First-principles data

Crystal & Symmetry & Case & Theory & Result \\
\hline
La$_{4}$MgRu & F$\bar{4}$3m, no. 216 & 99Ru Mössbauer spectrum & r2SCAN meta-GGA & Ru isomer shift relative to Ru metal 0.18 mm/s; e²qQ for Ru 0.51 mm/s; V$_{zz}$(Ru) 6.60 ×10²¹ V/m²; Ru-site field-gradient asymmetry parameter 0.00 \\
C$_{8}$H$_{8}$ClN$_{3}$O$_{5}$Ru & P$\bar{1}$, no. 2 & 99Ru Mössbauer spectrum & r2SCAN+rVV10 & Ru isomer shift relative to Ru metal -0.06 mm/s; e²qQ for Ru 0.56 mm/s; V$_{zz}$(Ru) 7.23 ×10²¹ V/m²; Ru-site field-gradient asymmetry parameter 0.91 \\
RuIrO4 & Cmmm & 99Ru Mössbauer spectrum & r2SCAN meta-GGA & Ru isomer shift relative to Ru metal -0.27 mm/s; e²qQ for Ru 1.04 mm/s; V$_{zz}$(Ru) 13.4 ×10²¹ V/m²; Ru-site field-gradient asymmetry parameter 0.86 \\
V$_{7}$Ru$_{6}$B$_{8}$ & P6/m, no. 175 & 99Ru Mössbauer spectrum & r2SCAN meta-GGA & Ru isomer shift relative to Ru metal -0.05 mm/s; e²qQ for Ru -0.37 mm/s; V$_{zz}$(Ru) -4.77 ×10²¹ V/m²; Ru-site field-gradient asymmetry parameter 0.79 \\
SrY$_{3}$Ru & P6$_{3}$/mmc, no. 194 & 99Ru Mössbauer spectrum & r2SCAN meta-GGA & Ru isomer shift relative to Ru metal 0.19 mm/s; e²qQ for Ru -0.77 mm/s; V$_{zz}$(Ru) -9.97 ×10²¹ V/m²; Ru-site field-gradient asymmetry parameter 0.00 \\
TaVRuGa & F$\bar{4}$3m, no. 216 & 99Ru Mössbauer spectrum & r2SCAN meta-GGA & Ru isomer shift relative to Ru metal -0.24 mm/s; e²qQ for Ru 0.00 mm/s \\
YRuIrP$_{2}$ & I$\bar{4}$m2, no. 119 & 99Ru Mössbauer spectrum & r2SCAN meta-GGA & Ru isomer shift relative to Ru metal -0.55 mm/s; e²qQ for Ru -0.13 mm/s; V$_{zz}$(Ru) -1.63 ×10²¹ V/m²; Ru-site field-gradient asymmetry parameter 0.00 \\
ScZr$_{2}$Ru & Imm2, no. 44 & 99Ru Mössbauer spectrum & r2SCAN meta-GGA & Ru isomer shift relative to Ru metal 0.07 mm/s; e²qQ for Ru -0.48 mm/s; V$_{zz}$(Ru) -6.19 ×10²¹ V/m²; Ru-site field-gradient asymmetry parameter 0.62 \\
HfRuPt$_{2}$ & P4/mmm, no. 123 & 99Ru Mössbauer spectrum & r2SCAN meta-GGA & Ru isomer shift relative to Ru metal -0.31 mm/s; e²qQ for Ru -0.22 mm/s; V$_{zz}$(Ru) -2.86 ×10²¹ V/m²; Ru-site field-gradient asymmetry parameter 0.00 \\
TaRu2Pt & P4/mmm & 99Ru Mössbauer spectrum & r2SCAN meta-GGA & Ru isomer shift relative to Ru metal -0.11 mm/s; e²qQ for Ru -0.06 mm/s; V$_{zz}$(Ru) -0.80 ×10²¹ V/m²; Ru-site field-gradient asymmetry parameter 0.90 \\
ThRu4B4 & I41/acd & 99Ru Mössbauer spectrum & r2SCAN meta-GGA & Ru isomer shift relative to Ru metal -0.24 mm/s; e²qQ for Ru 0.39 mm/s; V$_{zz}$(Ru) 5.08 ×10²¹ V/m²; Ru-site field-gradient asymmetry parameter 0.80 \\
VMnRuGe & F$\bar{4}$3m, no. 216 & 99Ru Mössbauer spectrum & r2SCAN meta-GGA & Ru isomer shift relative to Ru metal -0.28 mm/s; e²qQ for Ru 0.00 mm/s \\
Ca$_{8}$RuAg$_{2}$ & Cm, no. 8 & 99Ru Mössbauer spectrum & r2SCAN meta-GGA & Ru isomer shift relative to Ru metal 0.12 mm/s; e²qQ for Ru -0.20 mm/s; V$_{zz}$(Ru) -2.54 ×10²¹ V/m²; Ru-site field-gradient asymmetry parameter 0.36 \\
Sr$_{6}$MgRu$_{2}$O$_{12}$ & C2/m, no. 12 & 99Ru Mössbauer spectrum & r2SCAN meta-GGA & Ru isomer shift relative to Ru metal 0.09 mm/s; e²qQ for Ru 0.12 mm/s; V$_{zz}$(Ru) 1.49 ×10²¹ V/m²; Ru-site field-gradient asymmetry parameter 0.44 \\
Co$_{4}$RuGa$_{5}$ & P4/mmm, no. 123 & 99Ru Mössbauer spectrum & r2SCAN meta-GGA & Ru isomer shift relative to Ru metal -0.56 mm/s; e²qQ for Ru -0.30 mm/s; V$_{zz}$(Ru) -3.83 ×10²¹ V/m²; Ru-site field-gradient asymmetry parameter 0.82 \\
PtRu$_{2}$O$_{6}$ & P$\bar{3}$m1, no. 164 & 99Ru Mössbauer spectrum & r2SCAN meta-GGA & Ru isomer shift relative to Ru metal -0.25 mm/s; e²qQ for Ru 1.19 mm/s; V$_{zz}$(Ru) 15.3 ×10²¹ V/m²; Ru-site field-gradient asymmetry parameter 0.38 \\